First-principles data

amorphous HfO2 with 6.7×10¹⁴ OH/cm², reaction O-H* + Hf(NMe2)4 → O-Hf(NMe2)3* + HNMe2 (Hf(NMe2)4 = tetrakis(dimethylamido)hafnium) at a full inhibitor layer of methanethiol (bound by MeSH + OH* → CH3S* + H2O; 3.3 per nm²), lateral cell area 1.19 nm², under 10 Pa of gas / transition-state theory on ωB97M-V//r2SCAN+rVV10 (remark: not checked against measurements; from a constrained structure, not a true saddle; one patch of a glass that a learned potential made; with estimated vibrations) / log10 of the backward rate constant (s⁻¹) at 250 °C 11.1 / log10 of the reaction probability at 250 °C 0.0
W(110) (clean surface), reaction [C5H7O2]* + WCl5 → Cl* + [C5H7O2]WCl4* at a full inhibitor layer of acetylacetone (enol) (bound by Hacac → C5H7O2* + ½ H2; 2.7 per nm²), lateral cell area 1.48 nm², under 10 Pa of gas / transition-state theory on r2SCAN+rVV10 (remark: not checked against measurements; from a constrained structure, not a true saddle; the top may be a constrained point on the way into the layer; with estimated vibrations) / log10 of the backward rate constant (s⁻¹) at 400 °C 7.0